With transition-state theory with Eckart tunneling on r²SCAN-D4//ωB97X-D3(BJ), we obtain for the gas-phase silylation InCl3 + Si2H6 → In(SiH3)Cl2 + SiH3Cl (remark: not checked against measurements) a log10 of the rate constant in cm³ molecule⁻¹ s⁻¹ (100 °C, high-pressure limit) of -27.7, a log10 of the rate constant in cm³ molecule⁻¹ s⁻¹ (200 °C, high-pressure limit) of -24.9, a log10 of the rate constant in cm³ molecule⁻¹ s⁻¹ (300 °C, high-pressure limit) of -23.0 and a log10 of the rate constant in cm³ molecule⁻¹ s⁻¹ (400 °C, high-pressure limit) of -21.6.